{"compound": "InAl3N4", "space_group": "P3m1, no. 156", "system": "biaxially strained by +2.4% in the (0001) plane", "method": "GGA-PBEsol", "average volume per atom [Å^3/atom]": 12.0}
{"compound": "LiBaAs", "space_group": "P-6m2, no. 187", "method": "AM05", "average volume per atom [Å^3/atom]": 26.6}
{"compound": "HgPbF6", "space_group": "R-3, no. 148", "method": "BLYP", "average high-frequency dielectric constant": 3.059, "zero-frequency electronic refractive index (directional average)": 1.749}
{"compound": "HgCd4Se5", "space_group": "R3m, no. 160", "method": "AM05", "remark": "doubtful: the gap is so narrow that the bands may be inverted", "average electron effective mass [mₑ]": 0.03}
{"compound": "HfPdIn", "space_group": "P6_3/mmc, no. 194", "method": "r2SCAN+SOC", "average volume per atom [Å^3/atom]": 18.7}
{"compound": "Ti4AlSiC2", "space_group": "P-6m2", "method": "vdW-DF3-opt1", "remark": "doubtful: it includes the strain energy of another functional's geometry", "formation energy per atom [eV atom⁻¹]": -0.84}
{"compound": "LaTiSi", "space_group": "P4/nmm, no. 129", "method": "r²SCAN", "density [g/cm³]": 5.226, "mean nearest-neighbour distance [Å]": 2.820, "a-axis length [Å]": 4.165, "unit-cell parameter c [Å]": 7.872, "average Ti-site bond length (8 nearest neighbors) [Å]": 2.802}
{"compound": "Si6GeCSn4", "space_group": "C2, no. 5", "method": "HSE12", "remark": "doubtful", "computed bandgap [eV]": 0.34}
{"compound": "TaNbCu2Si4", "space_group": "P4mm, no. 99", "method": "r²SCAN", "electrical resistivity at 300 K [uOhm cm]": 30.1}
{"compound": "CuSnAs", "space_group": "P6_3mc, no. 186", "method": "HSEsol", "average volume per atom [Å^3/atom]": 21.8}
{"compound": "ZnSiN2", "space_group": "R3m, no. 160", "system": "[1-100], [0001] shear strain component = +6.75%", "method": "GGA-PBEsol", "total energy per atom referenced to zero strain [meV atom⁻¹]": 11.05, "shearing stress [GPa]": 4.963}
{"compound": "MgZn5O6", "space_group": "P31m, no. 157", "method": "PET-OMAD-S (machine-learned potential)", "average volume per atom [Å^3/atom]": 11.8}
{"compound": "Al5N2P2Sb", "space_group": "R3m, no. 160", "method": "rMGGAC", "remark": "doubtful", "average DOS within approximately ±0.2 eV of the Fermi level [states/eV per atom]": 0.161}
{"compound": "HfO2", "space_group": "P42/nmc", "system": "+3% biaxial strain in the (110) plane", "method": "HSE06+BSE", "index of refraction at 589 nm (excitons included)": 2.249, "observed": "unstrained HfO2 (phase not stated): refractive index = 2.08 (at 480 nm)"}
{"compound": "K2HfF4BrCl", "space_group": "Cm, no. 8", "method": "HSE", "remark": "doubtful: it includes the strain energy of another functional's geometry", "formation energy per atom [eV atom⁻¹]": -3.03}
{"compound": "Mg2Y3Ag", "space_group": "P4/mmm, no. 123", "method": "r2SCAN+D3(BJ)-ATM", "average DOS within approximately ±0.2 eV of the Fermi level [states/eV per atom]": 0.887}
{"compound": "MgRuGa", "space_group": "Pmmm", "system": "+2.4% biaxial strain in the (100) plane", "method": "HSE", "average DOS within approximately ±0.2 eV of the Fermi level [states/eV per atom]": 0.450, "mean magnitude of the group velocity on the Fermi surface [10⁵ m/s]": 5.796, "total energy per atom referenced to zero strain [meV atom⁻¹]": 10.94, "mean in-plane normal stress in the tension-positive convention [GPa]": 3.767}
{"compound": "In5P4As", "space_group": "I-4m2, no. 119", "method": "r²SCAN", "remark": "without LO-TO splitting", "maximum zone-center phonon frequency (no LO-TO splitting) [cm⁻¹]": 331}
{"compound": "Cs5AuI4", "space_group": "I4/mmm, no. 139", "method": "GGA-PBEsol", "average electron effective mass [mₑ]": 0.56}
{"compound": "Ta3Te", "space_group": "Pm-3n, no. 223", "method": "MS-PBEl", "average DOS within approximately ±0.2 eV of the Fermi level [states/eV per atom]": 0.520}
{"compound": "Co3Al2Ge2", "space_group": "Immm, no. 71", "system": "biaxially strained by +0.5% in the (100) plane", "method": "AM05", "computed bandgap [eV]": 0.00}
{"compound": "CdZnSnSe4", "space_group": "I-4, no. 82", "system": "biaxially strained by +2% in the (001) plane", "method": "mBEEF", "total energy per atom referenced to zero strain [meV atom⁻¹]": 3.163, "mean in-plane normal stress in the tension-positive convention [GPa]": 0.953}
{"compound": "Y2B", "space_group": "R-3m", "method": "LAK", "average volume per atom [Å^3/atom]": 27.6}
{"compound": "Hf3Au2", "space_group": "I4/mmm, no. 139", "method": "mBEEF", "average DOS within approximately ±0.2 eV of the Fermi level [states/eV per atom]": 1.004}
{"compound": "h-ZrRuP", "space_group": "P-62m", "method": "WC", "remark": "doubtful: the average over energy may be far from the value at the Fermi level itself, and can even change the other way", "average DOS within approximately ±0.2 eV of the Fermi level [states/eV per atom]": 0.649}
{"compound": "Ba2ScO3F", "space_group": "P4/nmm, no. 129", "system": "-1.6% uniaxial deformation along [001]", "method": "r2SCAN+SOC", "total energy per atom referenced to zero strain [meV atom⁻¹]": 1.438, "axial stress under uniaxial loading (tensile positive) [GPa]": -1.764}
{"compound": "Na2CsNbO4", "space_group": "I-42m", "system": "-2% biaxial strain in the (001) plane", "method": "HSE", "remark": "without LO-TO splitting", "maximum zone-center phonon frequency (no LO-TO splitting) [cm⁻¹]": 836}
{"compound": "AlB2-type TiB2", "system": "-2.25% axial strain along [11-20] at fixed cross-section", "method": "WC", "average DOS within approximately ±0.2 eV of the Fermi level [states/eV per atom]": 0.133}
{"compound": "NaMgIrH6", "space_group": "F-43m, no. 216", "method": "r²SCAN", "ε(0)": 14.0}
{"compound": "CdHgZn2Te3Se", "space_group": "Cm, no. 8", "method": "r²SCAN", "average volume per atom [Å^3/atom]": 30.4}
{"compound": "NaCeS2", "space_group": "R-3m, no. 166", "method": "LDA", "average volume per atom [Å^3/atom]": 22.6}
{"compound": "MgInAlTe4", "space_group": "I-4, no. 82", "method": "SCAN", "reciprocal of the direction-averaged inverse hole effective mass [mₑ]": 0.403}